[PBEsol ΔSCF on r²SCAN+rVV10 geometries] pristine Si0.5Ge0.5(100) with buckled dimers in a p(2×2) arrangement, surface Ge atom (bonded to 3 Si, and to Si of the adsorbate; 0.4 Å below the adsorbate-free surface's top heavy atom) beside reacted SiH2Cl2 (split into ClH2Si (on Ge) and Cl (on Si)), coverage 0.82 per nm² (remark: its lab check passed, but had no case like this; one random arrangement of the alloy; a 3p hole stands in for the 3d one; other products may be lower): BE(Ge 3d5/2) relative to E_vac of the surface prior to adsorption (single-line experimental calibration) = 34.06 eV, Ge 3d5/2 binding energy shift relative to the substrate peak = 0.13 eV
[RPBE-D3//r²SCAN+rVV10] H2 adsorbed on hydroxylated bixbyite Y2O3(111) with 3.1 × 10¹⁴ bridging OH per cm², coverage 0.52 per nm², intact (remark: not checked against measurements): adsorbate binding energy Eb (more negative = stronger binding) = -0.12 eV
[r2SCAN] corundum (aluminium oxide), Ga-on-Al substitution complexed with an Y-on-Al substitution, in its lowest form at each charge (remark: its two charges lie on unlike sites or axes; one charge would lose its carrier to a band; not checked against measurements): E(0/1+) - E_VBM = -0.07 eV, dε(+1/0)/dP, referenced to the VBM = -4 meV/GPa, ∂(E_CBM − ε(+1/0))/∂P = 53 meV/GPa
[PBEsol on HSE06 geometries] ordered Hf0.5Zr0.5O2 in #7, Zn-on-Hf substitution, polar orthorhombic phase, Hf and Zr in alternate (001) planes, charge -1, spin 1/2, about C1 symmetry, nucleus: O with 1 Hf at 2.00 Å, 1 Zr at 2.09 Å and 1 Zn at 2.16 Å, 2.68 Å from the atom with the most spin (remark: this charge is never the stable one): isotropic hyperfine parameter a for ¹⁷O = -6.68 MHz, anisotropic part b of the ¹⁷O hyperfine interaction (A∥ = a_iso + 2b) = -15.1 MHz, Voronoi atomic spin population ρ = 0.097 electrons